Calculated properties

r²SCAN predicts that Ce4La2O11 (C2/m) has a V/N of 15 A^3/atom.
r²SCAN+rVV10 gives Ti15S28 (0001) (P321) a surface energy per unit area of 0.1 J m⁻².